Simulation summary

Q: What does AM05 give for Ta2TiVFe2 (C2/m) (remark: doubtful: it includes the strain energy of another functional's geometry)?
A: The formation energy referenced to the Imma phases of TaVFe and TaTiFe is -0.268 meV atom⁻¹.